[PBE] ZrO2, (100) film, about 10 Å thick, with Se for the outermost O: ionization potential (IP) = 5.66 eV
[HSE06@PBE] Ge1 Si3 Sn2(100) slab (space group Imm2, No. 44), 8.2 Å slab, dangling bonds saturated with H: ionization potential (IP) = 4.83 eV
[LDA] rutile HfO₂(001) slab, 8.0 Å thick film: ionization potential (IP) = 5.59 eV
[SCAN] Cd1 Sb1 Se3, neutral vacant selenium site (Va(Se)) in a sheet, periodic cell with 30 atoms (remark: doubtful): ionization potential (IP) = 5.90 eV